r2SCAN with semicore states gives a Ga atom (bonded to 4 O at 1.81 to 1.92 Å) in a-InGaZnO4 at a low density of 4.75 g/cm³ (undefected host, quenched structure no. 7) (remark: such values missed their lab check; a learned potential made the glass) a quadrupole coupling C_Q of ⁷¹Ga of -21.6 MHz.